Calculated properties

Crystal; Symmetry; System; Method; Magnetic moment per atom [μB/atom]
Cs₂RbV₂F₉; P6₃/mmc; -; r2SCAN; 0.29
Tl₄MnInF₉; Pmc2₁; -; r2SCAN; 0.33
CdFeSi₂O₆; C2/c; -; PBE+U; 0.40
VSn3S7Se; P3m1; -2% biaxial strain in the (0001) plane; rev-vdW-DF2; 0.09
chromium(III) bromide; -; 2D sheet, in-plane εxx = εyy = +1%; PBE; 0.75
BiVS₄; P6̄m2; -; LDA; 0.00
WReSe₄; P6̄m2; -; r2SCAN; 0.16
BaCaFeNbO₆; F4̄3m; -; r2SCAN; 0.50